Computed values

## CoO6SnTe [P-31c]
r2SCAN+U results
elastic modulus c11: 298 GPa
elastic modulus c12: 153 GPa
elastic modulus c13: 74.6 GPa
elastic modulus c33: 162 GPa
elastic modulus c44: 52.3 GPa
elastic modulus c15: -11.8 GPa

## barium magnesium tin arsenide BaMgSnAs2 [Cmc2_1]
r2SCAN+rVV10 results
elastic modulus c44: 13.8 GPa
elastic modulus c55: 16.6 GPa
elastic modulus c66: 29.5 GPa

## C4H6CdClN2O4P [P-1]
r2SCAN+rVV10 results
elastic modulus c11: 55.6 GPa
elastic modulus c12: 21.4 GPa
elastic modulus c13: 26.7 GPa
elastic modulus c22: 64.0 GPa
elastic modulus c23: 16.8 GPa
elastic modulus c33: 40.5 GPa

## BCl20Cs3Zr7 [R-3c]
r2SCAN+rVV10 results
elastic modulus c11: 39.9 GPa
elastic modulus c12: 12.4 GPa
elastic modulus c13: 14.2 GPa
elastic modulus c33: 49.4 GPa
elastic modulus c44: 18.5 GPa
elastic modulus c14: -2.7 GPa

## BaSrPdAl intermetallic [R3m]
r2SCAN+rVV10 results
elastic modulus c11: 34.0 GPa
elastic modulus c12: 24.3 GPa
elastic modulus c13: 8.3 GPa
elastic modulus c33: 29.6 GPa
elastic modulus c44: 4.3 GPa
elastic modulus c14: 1.2 GPa

## Co6GaAl5 intermetallic [Cmmm]
r2SCAN meta-GGA results
elastic modulus c11: 361 GPa
elastic modulus c12: 48.4 GPa
elastic modulus c13: 108 GPa
elastic modulus c22: 361 GPa
elastic modulus c23: 108 GPa
elastic modulus c33: 337 GPa

## LaSb3S6 [P21/m]
r2SCAN+rVV10 results
elastic modulus c44: 18.8 GPa
elastic modulus c55: 12.6 GPa
elastic modulus c66: 28.4 GPa
elastic modulus c15: 8.5 GPa
elastic modulus c25: 5.3 GPa
elastic modulus c35: -0.2 GPa

## C17H23Cl2N3O2Zn [P1]
r2SCAN+rVV10 results
elastic modulus c24: 0.3 GPa
elastic modulus c25: -2.0 GPa
elastic modulus c26: -1.7 GPa
elastic modulus c34: -0.2 GPa
elastic modulus c35: -0.4 GPa
elastic modulus c36: 0.5 GPa